Simulation summary

When the gas-phase reaction MgCp(nPr) → MgCp + nPr is calculated with PBE0-D3(BJ), the Mg-L bond length in the reactant (L = leaving ligand, bound through C) is 2.096 angstrom, the cumulative Wiberg-Mayer bond order of the leaving ligand to the remaining fragment is 0.60, the reciprocal of the compliance constant of the bond that breaks is 152 N/m, the Bader charge of the leaving ligand in the reactant is -0.75 e and the vertical electronic dissociation energy (unrelaxed fragments) is 280 kJ/mol.
We ran PBE0-D3(BJ) on the gas-phase reaction Mg(vinyl)2 → Mg(vinyl) + vinyl and found that its Mg-L bond length in the reactant (L = leaving ligand, bound through C) is 2.072 angstrom, its cumulative Wiberg-Mayer bond order of the leaving ligand to the remaining fragment is 0.46, its reciprocal of the compliance constant of the bond that breaks is 172 N/m, its Bader charge of the leaving ligand in the reactant is -0.79 e and its vertical electronic dissociation energy (unrelaxed fragments) is 320 kJ/mol.
We ran PBE0-D3(BJ) on the gas-phase reaction MgEt2 → MgEt + Et and found that its Mg-L bond length in the reactant (L = leaving ligand, bound through C) is 2.104 angstrom, its cumulative Wiberg-Mayer bond order of the leaving ligand to the remaining fragment is 0.49, its reciprocal of the compliance constant of the bond that breaks is 148 N/m, its Bader charge of the leaving ligand in the reactant is -0.77 e and its vertical electronic dissociation energy (unrelaxed fragments) is 264 kJ/mol.
When the gas-phase reaction MgPh2 → MgPh + Ph is calculated with PBE0-D3(BJ), the Mg-L bond length in the reactant (L = leaving ligand, bound through C) is 2.079 angstrom, the cumulative Wiberg-Mayer bond order of the leaving ligand to the remaining fragment is 0.45, the reciprocal of the compliance constant of the bond that breaks is 170 N/m, the Bader charge of the leaving ligand in the reactant is -0.79 e and the vertical electronic dissociation energy (unrelaxed fragments) is 311 kJ/mol.